diamond-cubic germanium, Pt$_{Ge}$, ground-state structure at each charge state q | DD-r²SCAN | relaxation volume at charge +1, Fermi level at the top of the valence band -0.4 Å3 | relaxation volume (charge state +1, electron reservoir at the CBM) 7.4 Å3 | (dE_f/dε_∥)_min over orientations, (001) biaxial strain, tension positive, q = +1, E$_F$ = E$_{VBM}$ -33 meV/% | biaxial strain coefficient of the defect formation energy ((001) plane, tensile positive), highest value over all orientations, charge state +1, Fermi energy at the valence-band edge 20 meV/% | lowest slope of formation energy vs. tensile strain among defect orientations, uniaxial stress along [110], charge +1, Fermi level at the valence band maximum -58 meV/% | maximum strain derivative of the defect formation energy over orientations, uniaxial tension along [110], charge state +1, Fermi level at the VBM 25 meV/%